{"compound": "HfRh6Ga", "space_group": "P4/mmm", "method": "SCAN", "remark": "doubtful: it includes the strain energy of another functional's geometry", "energy of formation [eV per atom]": -0.56}
{"compound": "TiNi5", "space_group": "P63/mmc", "method": "DFT-PBEsol", "density of states within about 0.4 eV of the Fermi level [states/eV per atom]": 1.282, "shear modulus (Hill average) [GPa]": 78.24, "Young's modulus (Hill average) [GPa]": 209.2, "energy relative to the Cmmm structure [meV/atom]": 117.3, "Poisson's ratio (Hill average)": 0.337, "longitudinal speed of sound in a polycrystal [km/s]": 6.178}
{"compound": "trigonal HfVPb3S10", "space_group": "P3m1", "method": "rev-vdW-DF2", "energy of formation [eV per atom]": -0.52}
{"compound": "monoclinic Rb2LaBiTe4", "space_group": "P2/m", "system": "at a pressure of 1 GPa", "method": "DFT-PBEsol", "volume [Å³ per atom]": 37.5}
{"compound": "trigonal In3Al3As2Sb4", "space_group": "P3m1", "method": "DFT (LDA)", "energy of formation [eV per atom]": -0.15}
{"compound": "monoclinic Sr3Al2Sn4", "space_group": "C2/m", "method": "BEEF-vdW", "remark": "doubtful: it includes the strain energy of another functional's geometry", "energy of formation [eV per atom]": -0.43}
{"compound": "orthorhombic Ta3MoSe8", "space_group": "Imm2", "system": "uniaxial strain ε = +0.5% along [100]", "method": "r2SCAN+D3(BJ)", "longest distance from Mo to its first shell of neighbours [Å]": 2.556, "mean transverse strain [%]": -0.104}
{"compound": "monoclinic In2AlSb3", "space_group": "C2/m", "method": "DFT-PBEsol", "energy of formation [eV per atom]": 0.01}
{"compound": "orthorhombic MgNiGe2", "space_group": "Cmcm", "method": "DFT-HSE06", "remark": "without LO-TO splitting", "top optical phonon [cm⁻¹]": 304}
{"compound": "α-As2Te3", "space_group": "C2/m", "system": "+3% uniaxial strain along [001]", "method": "r2SCAN+D3(BJ)", "lattice constant a [Å]": 14.51, "lattice constant b [Å]": 3.991, "lattice constant c [Å]": 10.25, "density [g/cm³]": 5.982, "mean distance to the nearest neighbour [Å]": 2.699, "shortest distance from As to its first shell of neighbours [Å]": 2.639, "observed": "As2Te3 (C2/m): a = 14.4 Å (300 K, on the paper's own axes); unstrained As2Te3 (monoclinic, C2/m): density = 6.25 g/cm³"}
{"compound": "orthorhombic RbAuSe", "space_group": "Cmcm", "system": "(001) biaxial strain, ε = -2%", "method": "DFT-HSE06", "calculated smallest direct gap [eV]": 3.013}
{"compound": "rhombohedral ZrTeFI", "space_group": "R3m", "system": "with the lattice vectors of ZrTeHI", "method": "r2SCAN+D3(BJ)", "elastic constant C13 [GPa]": 22.22, "elastic constant C33 [GPa]": 61.05, "elastic constant C44 [GPa]": 10.48, "Poisson's ratio (Hill average)": 0.326}
{"compound": "tetragonal AgCu3Bi3", "space_group": "I4mm", "method": "DFT-PBEsol", "volume [Å³ per atom]": 20.1}
{"compound": "Rb2I3BrF2", "space_group": "Cmcm", "system": "Amm2 order with 50% unlike pairs", "method": "DFT-r2SCAN", "volume [Å³ per atom]": 34.3}
{"compound": "cubic Cu3PTe4", "space_group": "P-43m", "method": "MACE-MPA-0 (machine-learned potential)", "longitudinal speed of sound in a polycrystal [km/s]": 3.310, "transverse speed of sound in a polycrystal [km/s]": 1.534, "elastic Debye temperature [K]": 172.9}
{"compound": "Cr2S2ClI", "space_group": "Pmm2", "method": "PBEsol+DMFT", "calculated band gap [eV]": 0.97}